DFT results

Within PBEsol, the band of the symmetric C-H stretch of CH3 bonded to C (6 modes per cell) at the reacting site after the step O-H* + Hf(NEt2)4 → O-Hf(NEt2)3* + HNEt2 on Q³ α-cristobalite SiO₂(101) surface (4.9 SiOH nm⁻²) (cell covering 1.6 square nanometres) (remark: not checked against measurements; the product may have lower forms) is found to have an IR intensity per cell with the field normal to the surface of 30 km/mol.

The band of the Hf-O stretch of O bonded to Hf and two Zn (mixed with the symmetric Zn-O stretch of O bonded to Hf and two Zn; one mode per cell) at the reacting site before the step O-H* + O-HfCl3* → (O)2HfCl2* + HCl (earlier: HfCl4 binds at O-H and loses Cl as HCl) on InGaZnO₄ (amorphous, surface OH: 6.9 nm⁻²) (cell covering 1.2 square nanometres) was studied in rev-vdW-DF2 (remark: not checked against measurements; one small patch, and a learned potential made the glass), where its IR intensity per cell with the field normal to the surface equals 84 km/mol.

Within r2SCAN+rVV10, the band of the antisymmetric B-Cl stretch of Cl bonded to B and Ru (mixed with the Ru-B stretch of B bonded to two Cl and three Ru; one mode per cell) at the reacting site after the step BCl3 → BCl2* + Cl* on bare Ru(0001) (1.0 nm² cell) (remark: not checked against measurements; the product may have lower forms) is found to have an IR intensity per cell with the field normal to the surface of 11 km/mol.

Within r2SCAN+rVV10, the band of the C-C stretch of CH bonded to two C and Ru (one mode per cell) at the reacting site after the step O-H* + RuCp2 → O-Ru(C5H5)* + CpH on hydroxylated α-Al₂O₃(0001) (15.3 bridging OH/nm²) (cell covering 1.4 square nanometres) (remark: not checked against measurements; the product may have lower forms) is found to have an IR intensity per cell with the field normal to the surface of 11 km/mol.

The band of the rock of CH3 bonded to N (the 3rd highest in wavenumber of 4 such; one mode per cell) at the reacting site after the step SiMe3(NMe2) → SiMe3* + NMe2* on bare gold (111) substrate (cell covering 1.2 square nanometres) was studied in PBEsol (remark: not checked against measurements; the real surface's full reconstruction is left out; the product may have lower forms), where its IR intensity per cell with the field normal to the surface equals 0.0 km/mol.

The band of the antisymmetric C-H stretch of CH3 bonded to N (the 3rd highest in wavenumber of 3 such; 2 modes per cell) at the reacting site after the step SiMe2(NMe2)2 → SiMe2(NMe2)* + NMe2* on clean (1̄11) surface of HfO₂ in the monoclinic phase (cell covering 1.3 square nanometres) was studied in PBEsol (remark: not checked against measurements; the product may have lower forms), where its IR intensity per cell with the field normal to the surface equals 8.9 km/mol.

The band of the rock of CH3 bonded to Si (mixed with the antisymmetric Si-C stretch of CH3 bonded to Si; the lower in wavenumber of 2 such; 2 modes per cell) at the reacting site after the step O-H* + SiMe3(NMe2) → O-SiMe3* + HNMe2 on hydroxylated monoclinic ZrO₂(1̄11) (bridging OH density 4.5 nm⁻²) (cell covering 1.3 square nanometres) was studied in rev-vdW-DF2 (remark: not checked against measurements; the product may have lower forms), where its IR intensity per cell with the field normal to the surface equals 0.0 km/mol.

Within r2SCAN+rVV10, the band of the less bonded N-H stretch of hydrogen-bonded NH2 bonded to Hf and Si (one mode per cell) at the reacting site before the step N-H* + N-HfCl3* → (N)2HfCl2* + HCl (earlier: HfCl4 binds at N-H and loses Cl as HCl) on β-phase Si₃N₄ (0001) surface with areal densities of 6.0 NH₂/nm² and 6.0 NH/nm² (cell covering 1.5 square nanometres) (remark: not checked against measurements) is found to have an IR intensity per cell with the field normal to the surface of 0.7 km/mol.